Simulation summary

At the MS1 level, titanium replacing zirconium (Ti_Zr) in ScZrGa₄ in F-43m (on 1 of 4 sublattice sites) (remark: doubtful: it includes the strain energy of another functional's geometry) shows a substitution energy of 0.68 eV.